Simulation summary

MgPtZn₃ (Cmcm) / r2SCAN / Pt-site Vzz -11.0 ×10²¹ V/m² / Pt-site field-gradient asymmetry parameter 0.77
AuZnAl (Fddd) / r2SCAN / Au-site Vzz 9.12 ×10²¹ V/m² / Au-site field-gradient asymmetry parameter 0.60 / size of the Au NMR quadrupolar coupling CQ 121 MHz / maximum gold nuclear quadrupole resonance (NQR) frequency 63.9 MHz